Computed values

1. HfGeSi4N8 (I-4), -1.5% biaxial strain in the (001) plane: GFN1-xTB (tight binding) mean atomic volume 11.2 A^3/atom